[DFT-PBEsol] AlGaO7Zn4 (P6_3/mmc): me* = 0.21 m_e
[DFT-r2SCAN] CoGa2La (Cmcm): ρ = 7.157 g/cc, average nearest-neighbor distance = 2.606 Å, lattice constant a = 4.284 Å, lattice constant b = 17.38 Å, unit-cell parameter c = 4.203 Å, mean radius of the first coordination shell around the gallium site = 2.439 Å
[DFT-HSE06] CuO6Ta2 (Cmmm) (remark: doubtful: it includes the strain energy of another functional's geometry): relative energy vs. P42/mnm ordering = 35.64 meV atom⁻¹
[RPA@r²SCAN] AlCaNi2 (P4/mmm): E_form = -0.2 eV/atom
[BEEF-vdW] Co5Pb (Cmmm): electronic density of states near the Fermi level (within about 0.2 eV) = 1.288 states/eV per atom, spin polarisation in the vicinity of the Fermi level = -71.21 %, maximum local spin moment = 1.615 μ_B
[PET-OMat-S (machine-learned potential)] VMoB2 (Cc): S-wave velocity of the polycrystalline material = 5.267 km/s, θD from elastic constants = 810.9 K
[MS2] AsHfSbZr (P6_3mc): electronic density of states near the Fermi level (within about 0.4 eV) = 0.287 states/eV per atom
[DFT-HSE06] Cr3Si-type AlNb3: electronic density of states near the Fermi level (within about 0.2 eV) = 1.244 states/eV per atom
[SevenNet-l3i5 (machine-learned potential)] V3Al (Pm-3n), +1.5% biaxial strain in the (001) plane: E_strain = -13.65 meV atom⁻¹, average in-plane stress (tensile positive) = -2.741 GPa
[DFT-r2SCAN] SrNi3O4 (Cmmm): atomic volume = 13 Å^3/atom
[DFT-PBEsol] FeTa3 (Pm-3n): electronic density of states near the Fermi level (within about 0.2 eV) = 0.730 states/eV per atom, shear modulus (VRH average) = 99.08 GPa, aggregate Young's modulus Y (VRH) = 260.3 GPa, c11 = 458.9 GPa, c12 = 119.3 GPa, c44 = 67.99 GPa
[DFT-PBEsol] Co4InPt5 (P4/mmm): electronic density of states near the Fermi level (within about 0.2 eV) = 1.086 states/eV per atom, spin polarisation in the vicinity of the Fermi level = -63.49 %, maximum local spin moment = 1.929 μ_B
[HISS] Mo8Ti (I4/mmm): electronic density of states near the Fermi level (within about 0.2 eV) = 0.343 states/eV per atom
[MGGAC] 1T-TiSe2 (P-3m1): electronic density of states near the Fermi level (within about 0.2 eV) = 0.136 states/eV per atom
[SevenNet-l3i5 (machine-learned potential)] CoCu7 (P-6m2): lowest Γ-point phonon frequency excluding acoustic modes (imaginary reported as negative) = 110.4 1/cm
[TASK] C16H30Si2 (P-1), under 1.5 GPa: hole conductivity effective mass (directional harmonic mean) = 2.401 m_e
[DFT-HSE06] CCsN5O2 (Cc), constrained to the RbCN5O2 lattice: average nearest-neighbor distance = 1.482 Å, mean distance d_avg of the 8 nearest atoms from the Cs site = 3.164 Å
[MACE-MPA-0 (machine-learned potential)] y-O7Si2Y2, -0.5% (010) biaxial strain: E_strain = 0.356 meV atom⁻¹, average in-plane stress (tensile positive) = -0.852 GPa
[HSE06+D3(BJ)] Pt5S3Se6Te (P3m1), +2.25% (0001) biaxial strain: electronic density of states near the Fermi level (within about 0.4 eV) = 0.204 states/eV per atom
[rVV10] CTe2 (Pbcn), under 2 GPa: atomic volume = 29 Å^3/atom
[MACE-MPA-0 (machine-learned potential)] CdCu4S5 (I-4): shear modulus (VRH average) = 20.11 GPa, aggregate Young's modulus Y (VRH) = 55.08 GPa, c11 = 90.52 GPa, c12 = 54.96 GPa, c13 = 64.35 GPa, c33 = 85.94 GPa
[DFT-r2SCAN] URhIn (P-62m), +1% biaxial strain in the (0001) plane: electronic density of states near the Fermi level (within about 0.2 eV) = 1.153 states/eV per atom, spin polarisation in the vicinity of the Fermi level = 38.21 %, maximum local spin moment = 2.264 μ_B
[DFT-PBEsol] Cd4PbS3Se2 (I4mm): electronic density of states near the Fermi level (within about 0.2 eV) = 0.117 states/eV per atom
[DFT-PBEsol] Al2O6SnSr (R32) (remark: doubtful): hole conductivity effective mass (directional harmonic mean) = 2.167 m_e